Calculated properties

* ScBiSb<sub>2</sub>Te<sub>6</sub>, freestanding sheet, +1% biaxial strain in its plane: CHGNet 0.3.0 (machine-learned potential) strain energy per atom 0.448 meV per atom, average in-plane stress σ<sub>2D</sub> (+ tensile, − compressive) 0.220 N/m